Crystal, Space group, System, Functional, Remark, Result
outward F diffusion at Si-terminated C54 TiSi2(111), -, "axes a < b < c, 1.5 F atoms/nm², from its most stable site 2.15 to 4.3 Å deep to that up to 2.15 Å deep", r2SCAN+rVV10 on rescaled rev-vdW-DF2 geometries, "not checked against measurements; the clean surface is partly reconstructed; a host atom moved far off its site; a lower route may have been missed; not the effective barrier, as the route passes a lower minimum that would trap the atom", "energy of the saddle point relative to the starting site, without zero-point energy 0.72 eV"
Ge(001) with an overlayer of HfO2, -, Ge atom (bonded to 1 Cl at 2.22 Å and 3 Ge at 2.43 to 2.55 Å; bonded to the added Cl; 0.8 Å into the Ge from the interface) at a Ge dangling bond (backed by three Ge) with added Cl (charge 0; 0.2 Å into the amorphous HfO2 from the interface) in a stack, HSE06 ΔSCF, atoms' shifts narrowly missed their lab check; one small model of the interface; includes a wider rearrangement of the stack, ΔE_B(Ge 2p) relative to the same atom in the defect-free system 0.59 eV
β-Ga2O3, -, "O vacancy paired with a Ca dopant on a Ga site, O site: 3-fold Ga coordination, mean distance 1.91 Å, Ga site: 6-fold O coordination, mean distance 2.00 Å, net moment 1 μB (q = +2) and 0 μB (q = +1), metastable geometry for q = +2", DD-r2SCAN, such values missed their lab check, "relaxation energy in charge state +2, from the equilibrium geometry of charge state +1 1.22 eV; S (q = +2, from the q = +1 geometry) 36; effective vibrational energy ħΩ of the charge +2 state along the +2/+1 configuration coordinate 29 meV; relaxation energy in charge state +1, from the equilibrium geometry of charge state +2 1.45 eV; S (q = +1, from the q = +2 geometry) 38; effective vibrational energy ħΩ of the charge +1 state along the +2/+1 configuration coordinate 33 meV"
"Br-covered W(110) at a coverage of 14.2 Br atoms/nm², starting from the clean surface", -, A = 0.85 nm² per surface cell, rev-vdW-DF2//r2SCAN+rVV10, "a rebuilt layer, which a real surface needn't reach; r2SCAN+rVV10 missed its lab check on level shifts", vacuum level relative to the Fermi level 5.19 eV; Φ(modified) − Φ(unmodified) 0.19 eV
monoclinic HfO2, P21/c, "In on Hf's site next to Ta on Hf's site, in its lowest form at each charge", r2SCAN, not checked against measurements, "defect relaxation volume for q = 0 -0.6 Å3; biaxial strain coefficient of the formation energy, (001) plane, tensile strain positive, charge state q = 0 25 meV/%; strain derivative of the defect formation energy under uniaxial tension along [100], charge state 0 5 meV/%"
α-quartz SiO2(0001) slab with geminal silanols at 9.7 per nm², -, "band of the O-H stretch of hydrogen-bonded OH bonded to Si (3 modes per cell) at the reacting site after the step O-H* + HfCl4 → O-HfCl3* + HCl, A_cell = 1.4 nm²", rev-vdW-DF2, not checked against measurements; the product may have lower forms, out-of-plane IR intensity per cell 20 km/mol
dangling bond on a Si atom bound to one other Si and two O atoms in the vicinity of the SiO2 interface on (110) Si0.75Ge0.25 pseudomorphic to Si, -, "1.4 Å into the amorphous SiO2 from interface 1, total charge 0, reaction: Si• + NH3 → Si-NH2 + H", HISS + transition-state theory with a kT/h prefactor, "one path at one site in one model; the bonds that change differ from those named; the released atom ends up bonded, not free; only one step of a longer route, starting from an intermediate; not checked against measurements", log10(k_rev/s⁻¹) with zero-point energy correction at 125 °C 5.8; log10(k_rev/s⁻¹) with zero-point energy correction at 400 °C 8.9
interstitial H in amorphous Sn-Zn oxide (Sn:Zn = 2:1), -, mean over sites, r2SCAN, "a learned potential made the glass; probably too shallow; leaves out levels buried in the valence band, so may be too shallow", "occupied Kohn-Sham level of H relative to the CBM, charge state -1 -0.87 eV"